Computed values

Q: What does r²SCAN give for Ga5As3Se3 (Cm, monoclinic)?
A: The volume per atom is 23.8 A^3/atom.

Q: What does PBEsol, Reuss's bound at 300 K give for CaTaN2 (R-3m)?
A: The Reuss-averaged bulk modulus at 300 K (PBEsol) is 204.3 GPa.

Q: What does r²SCAN give for ordered Cd0.8Zn0.2S (Cmc2_1, orthorhombic)?
A: The volumetric mass density is 4.66 g/cm^3, the signed distance to the hull of all other phases (positive above) is 5 meV atom⁻¹ and the atomization energy per atom is 2.89 eV per atom.

Q: What does r²SCAN give for Ti3SnO (Cmcm, orthorhombic)?
A: The mean interband contribution to Im ε between 800 and 2500 nm is 37.2, the ⟨σ_abs⟩/V over the 700–1350 nm band for a small sphere in H₂O is 5.2 μm² per μm³ and the ⟨σ_abs⟩/V over the 400–700 nm band for a small sphere in H₂O is 16.3 μm² per μm³.

Q: What does HSE give for SrZn2As2 (P-3m1, trigonal) (temperature: 300, grain: 1)?
A: The BTE-calculated κ_latt in the direction of easiest heat flow at 300 K (DFT-HSE06) is 5.11 W/(m K), the HSE06-BTE average κ_lat at 300 K with no isotope scattering is 4.55 W/(m K), the HSE06-BTE ratio of four-phonon to total scattering for heat-conducting modes at T = 300 K is 6.4 %, the phonon MFP at 50% of cumulative κ_L at 300 K from the HSE06 Boltzmann transport equation is 40.6 nm, the HSE06 lattice thermal conductivity in the a direction at 300 K from the phonon BTE is 5.11 W/(m K) and the κ_L along b at 300 K (BTE, HSE06) is 5.11 W/(m K).

Q: What does r2SCAN+rVV10 give for LiGeSbSe3 (P1, triclinic)?
A: The volume per atom is 23.4 A^3/atom.

Task: estimate the r2SCAN+rVV10 result for RbMg4Bi3 (P4/mmm, tetragonal).
Answer: volumetric mass density 5.23 g/cm^3, signed distance to the hull of all other phases (positive above) -39 meV atom⁻¹ and atomization energy per atom 2.43 eV per atom

Task: estimate the r²SCAN result for TiC (Pm-3m).
Answer: net transport spin polarization along the majority-spin direction -7 %, minimum plasma frequency over all directions 6.32 eV, largest plasma energy ħω_p along any direction 6.32 eV, ρλ 5.6 10⁻¹⁶ Ω m², ρ × λ (best axis) 5.6 10⁻¹⁶ Ω m² and ρ_0λ along the worst transport axis 5.6 10⁻¹⁶ Ω m²